First-principles data

Formula & Space group & System & Functional & Remark & Result \\
\hline
F segregated to the coincidence interface between Ru(0001) and TiN(001) & - & 1 solute per 1.01 nm², 16:11 surface unit cell match, twist angle 4.3°, TiN strain 3.1% and -0.2% & r2SCAN & not checked against measurements; an idealized interface, with no sites tried inside the TiN & ΔE$_{seg}$^s, bulk Ru substitutional site → Ru fracture surface (negative if segregation is favored) -5.05 eV \\
amorphous multicomponent oxide with In, Ga and Zn cations in a mole ratio of 2:1:3 & - & O atom (bonded to 2 In, 1 Ga and 1 Zn at 1.87 to 2.39 Å), melt-quench model no. 3, without defects & r2SCAN with semicore states & such values missed their lab check; a learned potential made the glass & oxygen-17 quadrupolar coupling C_Q 2.83 MHz \\
Aurivillius-phase SBT & #36 & Bi-site Ru (Ru$_{Bi}$) & HSE06 & a charge may not be stable; the carriers may be the host's own & highest stable charge q 5 e \\
SiMe3(NHSiMe3) adsorbed on Ge(100)-(2×1), with one OH and one H on each dimer, and every OH on the same side of the row & - & undissociated, 0.78 molecules/nm² & r2SCAN+rVV10 & - & adsorbate charge state from Bader charge analysis (net charge, electron gain negative) 0.04 e; change in vacuum level on adsorption -0.19 eV \\
the aqueous cleavage of the Ge-O bond of Ge(OH)-OGeOH (a cluster model of GeO) by H3PO4 & - & 3 further explicit waters, etchant at 1 mol/L, associative path & ωB97M-V/C-PCM//B3LYP-D4 & this method missed its lab check; the change with temperature is unreliable; counts from a minimum that may not be reached; rough, as its top isn't a saddle & log10 of the pseudo-first-order Eyring rate constant per bond in s⁻¹ at 80 °C and 1 mol/L etchant 8.8; log10 of the pseudo-first-order Eyring rate constant per bond in s⁻¹ at 160 °C and 1 mol/L etchant 7.8 \\
non-crystalline AlOF & - & ligand transfer F* + Zn(CH3)2 → CH3* + ZnF(CH3), which hands CH3 to a top Al atom (originally bonded to 4 F and 2 O), surface unit cell of 1.39 nm² & rev-vdW-DF2//r2SCAN+rVV10 & r2SCAN+rVV10 missed its lab check on barriers; a higher saddle may lie on the way; a lower path may exist; one site of one small amorphous model; the barrier may be largely the molecule's release from another site; the starting site has a lower form & reaction barrier with respect to the adsorbed reactant 1.13 eV; energy of the TS referenced to the separated reactants 0.73 eV; E$_{TS}$ − E$_{products}$(ads) 0.82 eV \\
HfO$_{2}$ (polar orthorhombic, No. 29) doped with Ba and W on 6.25% and 6.25% of the cation sites respectively & - & 0 GPa, one Hf$_{28}$Ba$_{2}$W$_{2}$O$_{64}$ quasirandom supercell, spatially uniform +P to −P switching, tetragonal pathway & PBEsol & not checked against measurements & ΔE$_{sw}$ (switching barrier) 25.0 meV per formula unit; energy offset of the reversed-polarization state from the starting state, without dopant migration -14.9 meV per formula unit; spontaneous polarization P$_{s}$ (half the switched charge along c) 49.9 μC/cm² \\
Al–CH$_{3}$CH(CH$_{2}$)CH$_{3}$ bond scission in adsorbed Al(CH$_{3}$CH(CH$_{2}$)CH$_{3}$)2(EtCp) giving Al(CH$_{3}$CH(CH$_{2}$)CH$_{3}$)(EtCp)* + CH$_{3}$CH(CH$_{2}$)CH$_{3}$* on Ni$_{2}$Al$_{3}$(10-11) with Al termination & - & - & r2SCAN+rVV10//rev-vdW-DF2 & the same calculation in rev-vdW-DF2 missed its lab check; an adsorbate's ring lies on the surface, and has nearly left its metal; the barrier may be too low, as DFT didn't follow the whole path & transition-state energy relative to the adsorbed reactant 0.59 eV \\
[Y(C$_{2}$H$_{4}$NO$_{2}$)(OH)(H$_{2}$O)$_{5}$]⁺ in aqueous solution & - & dodecahedral, singlet, ligand bound by 1 amine N and 1 carboxyl O; ligand, in any protonation state: glycinate & B3LYP-D4/C-PCM with no outer waters & - & Y–O(carboxyl) bond length 2.317 Å; bond length d(Y–N) to the amine donor 2.519 Å; Y–O distance to the hydroxido ligand 2.178 Å; d$_{min}$(Y–OH2) 2.450 Å; longest Y–O(aqua) distance 2.500 Å \\
Rh(c-CCHCHCHCH)(C$_{2}$H$_{4}$)$_{2}$* → Rh(C$_{2}$H$_{4}$)$_{2}$* + c-CCHCHCHCH* on Rh(111) & - & - & harmonic transition-state theory on RPBE//rev-vdW-DF2 & an adsorbate's ring lies on the surface, and has nearly left its metal; the saddle has no imaginary mode on a rigid slab & log10(k$_{f}$/s⁻¹) at 200 °C 8.7; log10(k$_{f}$/s⁻¹) at 300 °C 9.5; log10(k$_{f}$/s⁻¹) at 400 °C 10.0 \\
atomic N adsorbed on α-cristobalite SiO2(101) with 4.9 NH2 per nm² & - & coverage 0.61 per nm², reacted: N2H2 (with NH2 from the surface, on Si) & ωB97M-V//r2SCAN+rVV10 & not checked against measurements; the surface is metastable, as it has a lower form; other products may be lower & energy of reactive adsorption from the gas phase, negative for exothermic adsorption -2.33 eV \\
O$_{2}$ adsorbed on RuAl(110) exposing both Al and Ru atoms & - & - & rev-vdW-DF2 & this method missed its lab check; some starts fell apart, so it may be short-lived & adsorption energy (negative values indicate binding) -2.28 eV; ΔE$_{f}$ [H$_{2}$O(g)/H$_{2}$(g) reference] 2.57 eV \\
monoclinic P21/c HfO$_{2}$ with 6.25% cation-site Lu doping and 1.56% of O sites vacant for charge compensation & - & Hf$_{30}$Lu$_{2}$O$_{63}$ SQS supercell, one configuration, matched to the polar phase's (111) plane at 0% biaxial strain, own lowest-energy orientation & HSE06 on r2SCAN+rVV10 geometries & not checked against measurements; the monoclinic phase is strongly distorted & theoretical bandgap energy (counting any defect levels) 5.30 eV \\
excess Ca atom dissolved in P-doped SiO2 glass with P:Si of 1:8 & - & q = 0, ensemble mean over amorphous models, lowest-energy site in each & r2SCAN & this method missed its lab check; the glass is a bond-switching model & distance between Ca and the closest atom 2.19 Å \\
ordered Ga$_{0.5}$Al$_{0.5}$Sb & #115 & Al-site Sn (Sn$_{Al}$), ordered alloy, at the chemical-potential limit that minimizes the defect formation energy, μ_Sn = -0.01 eV and μ_Al = -0.48 eV referenced to the elements & r2SCAN+rVV10 with HSE06 band edges + a hydrogenic model with r2SCAN's band mass & not converged with the cell's size; not checked against measurements & formation energy at the VBM for charge state 0 0.79 eV \\
TS of the Zn(CH$_{3}$CH)(C$_{2}$H$_{5}$) + OH abstraction channel in the gas-phase reaction of O atoms with Zn(C$_{2}$H$_{5}$)$_{2}$ & - & along the triplet reaction path & ωB97X-D3(BJ) & - & unsigned imaginary frequency ν$_{i}$ 1575 cm^-1; additional inter-reactant Zn–O bond distance 1.82 Å; Mayer bond order of the extra zinc–oxygen bond connecting the two reactant fragments 0.86; additional inter-reactant C–O bond distance 2.40 Å; Mayer bond order of the extra carbon–oxygen bond connecting the two reactant fragments 0.12; Hirshfeld charge of the first reactant fragment 0.39 e \\
orthorhombic Sb2Se3 & Pnma & interstitial Al, with the pure elements as reservoirs & rev-vdW-DF2 with HSE06 band edges & a lower state may be missing; not checked against measurements & E$_{form}$ (E$_{F}$ at midgap) -0.89 eV; preferred defect charge q with the electron chemical potential at mid-gap 3 e \\
t-phase ZrO$_{2}$ (P42/nmc) with 6.25% Lu (cation-site basis) and 1.56% compensating O vacancies (O-site basis) & - & Zr$_{30}$Lu$_{2}$O$_{63}$ SQS supercell, one configuration, matched to the polar phase's (111) plane at -2% biaxial strain, own lowest-energy orientation & r2SCAN & the same calculation in r2SCAN+rVV10 missed its lab check & energy relative to the polar o-phase (Pca2_1) film -8.6 meV per formula unit \\
neutral aqueous hydrolysis of In(OH)$_{2}$(H$_{2}$O)–NHIn(OH)$_{2}$(H$_{2}$O) (a cluster mimicking InN) at the In–N bond & - & hydrolytic cleavage in neat water with 3 additional explicit waters & ωB97M-V/C-PCM//B3LYP-D4 & this method missed its lab check; the metal has fewer neighbors than in many solids, so may react far more easily than its film; the metal may hold too few waters; ωB97M-V's barriers on metals are below measured ones; forms with a further bridge, which can be much lower, were left out & maximum Gibbs energy rise from the reactants or any minimum to a later transition state at 25 °C 55.2 kJ/mol; log10(k$_{Eyring}$/s⁻¹) per bond at 25 °C in pure water 3.1 \\
polar orthorhombic hafnia & #29 & complex formed by Hf-site Mg and O-site C (Mg$_{Hf}$–C$_{O}$), charge +4, at a 4-fold site of O, C1 symmetry, local vibrational mode: the 4th highest of 4 & r2SCAN & its lab check passed, but had no case like this & harmonic isotope shift ν(¹³C) − ν(¹²C) for substitution of the defect C atom -25.9 cm^-1 \\
h-boron nitride & #194 & complex formed by a N vacancy and B-site Mg (V$_{N}$–Mg$_{B}$), at the measured lattice, charge -1, spin 1/2, about Cs symmetry, nucleus: N with 3 B at 1.44 to 1.45 Å, 3.28 Å from the atom with the most spin, mean of 2 alike & r2SCAN on HSE06 geometries & in a test radical the isotropic part was over 25% off the all-electron value & isotropic part of the nitrogen-14 hyperfine tensor 1.99 MHz; dipolar hyperfine coupling T of ¹⁴N (A∥ = A$_{iso}$ + 2T) 0.48 MHz \\
gaseous TeMe(NHtBu) & - & name: (tert-butylamido)(methyl)tellurium & CCSD(T)//ωB97X-D3(BJ) & not checked against measurements & vertical ionisation energy (VIE) 7.74 eV; adiabatic EA 0.07 eV; vertical detachment energy of the anion 1.21 eV \\
InP(110) clean surface & - & reaction Zn(CH3)2(g) → ZnCH3* + CH3* (dissociative adsorption; ZnCH3 goes to the P atom and CH3 to the In atom) at two top atoms that face each other across a trough (bare In and bare P), surface cell area 1.47 nm² & r2SCAN+rVV10 & - & transition-state Bader charge of the reacting In atom 0.99 e; transition-state Bader charge of the reacting P atom -0.96 e; transition-state Bader charge of the reacting Zn atom 0.82 e; transition-state Bader charge of the reacting C atom -0.53 e \\
(010) surface of fluorinated β-Ga$_{2}$O$_{3}$, 11.6 F atoms/nm² & - & ligand transfer F* + Ga(NMe2)3 → NMe2* + GaF(NMe2)2, which hands NMe2 to a top Ga atom (originally bonded to 3 F and 2 O), surface unit cell of 1.37 nm² & r2SCAN+rVV10 & the surface is metastable, as it has a lower form & zero-point correction to the activation barrier from the adsorbed state -0.01 eV; ZPVE correction to the saddle-point energy relative to isolated reactants 0.00 eV; ZPE contribution to the adsorption energy of the unreacted adsorbed state 0.01 eV; zero-point contribution to the reaction energy with reactants and products both at infinite separation -0.01 eV \\
cobalt occupying aluminum sites at a Σ7 (321)/[-111] symmetrical tilt boundary in NiAl with the CsCl structure & - & 1.09 at/nm² of solute & r2SCAN + Landauer transport & this method missed its lab check on pure metals' clean boundaries; what a magnetic solute adds depends strongly on the functional; may not be converged & RA of the spin-up channel alone 1.40 fΩ m²; spin-down RA product 1.65 fΩ m² \\
initially clean monoclinic WO$_{3}$(001) with 3.7 O per nm² each replaced by 2 Cl & - & reaction O(surface) + Cl2(g) → 2 Cl(surface) + 1/2 O2(g), surface unit cell of 1.08 nm² & HSE06//r2SCAN+rVV10 & not checked against measurements & cumulative average reaction energy up to this coverage, starting from zero 0.45 eV \\
amorphous In-Zn oxide (In:Zn = 1:5) & - & In atom (neighbours O at 2.11, 2.12 and 2.18 Å; nearest metal Zn at 2.85 Å; 1.72 Å from the defect) with the most spin in its sphere at an O vacancy with one H 2.7 Å away (charge 0; as H on metal; the missing O was bonded to 1 In and 2 Zn; the metals nearest to the vacant site are In at 1.7 Å, Zn at 2.2 Å, Zn at 2.5 Å, Zn at 2.6 Å and Zn at 3.1 Å) & r2SCAN & a learned potential made the glass; this form is never the stable one in HSE06 & site-projected s spin magnetisation (PAW sphere) 0.132 electrons; p component of the local spin magnetization in the PAW sphere 0.100 electrons; l = 2 spin population in the atom's PAW augmentation sphere -0.001 electrons \\
beta-Si3N4 & P63/m & C on Si's site next to Ti on Si's site, charge 0, atom: N with 1 C at 1.47 Å, 1 Si at 1.75 Å and 1 Ti at 1.92 Å, 1.5 Å from the defect & r2SCAN ΔSCF & such values missed their lab check & ΔE$_{B}$(N 1s) relative to the same site in the perfect lattice -0.07 eV; N 1s BE shift referenced to the mean over N sites in the pristine host -0.37 eV; initial-state N 1s binding-energy shift with respect to the corresponding site in the pristine crystal 0.42 eV; ΔE$_{B}$(N 1s) due to final-state effects (vs. the same site in the pristine host) -0.49 eV \\
amorphous multicomponent oxide with In, Ga and Zn cations in a mole ratio of 2:3:1 & - & In atom (bonded to 3 O and 1 H; to 4 O without the defect; 1.82 Å from the defect) at an O vacancy holding one H (charge +1; as H on metal; the missing O was bonded to 2 In and 1 Ga; nearest metals Ga at 1.9 Å, In at 1.9 Å, In at 2.5 Å, Ga at 2.9 Å and Zn at 3.0 Å) & HSE06 on r2SCAN geometries & such values missed their lab check, which had only other elements; a learned potential made the glass; the sign means little, as η is near 1 & QCC C_Q for In-115 -315 MHz \\
amorphous oxide of In and Zn in the atomic ratio 5:1 & - & O atom (neighbours Zn at 1.94 Å (which has 4 O), Zn at 1.98 Å (4 O), In at 2.21 Å (6 O), In at 2.26 Å (5 O); 2.57 Å from the defect) at interstitial H (charge -1; as H on metal; nearest metals Zn at 1.7 Å, In at 2.0 Å, Zn at 2.5 Å, Zn at 3.2 Å and In at 3.3 Å) & LAK on r2SCAN geometries & such values missed their lab check; a learned potential made the glass; usually not the lowest form at this charge & oxygen-17 quadrupolar coupling C_Q -1.95 MHz; electric-field-gradient (EFG) asymmetry η 0.19 \\
bare Pt(111) & - & ordered monolayer of the alkyne C10H18 (R-C≡CH → RCC* + ½ H2, R = octyl), 3.75 molecules per nm², 1 per cell & rev-vdW-DF2 & this kind of calculation missed its lab check; such changes were mostly too negative & work function change upon coating -2.35 eV \\
reaction HfH(cyclo[CCHCHCHCH])(Cp)* → HfH(cyclo[CCHCHCHCH])* + (Cp)* on Hf/N-terminated HfN(100) & - & - & optB88-vdW//rev-vdW-DF2 & this method puts whole depositions too far uphill & ΔE$_{rxn}$ (species adsorbed separately) 0.46 eV \\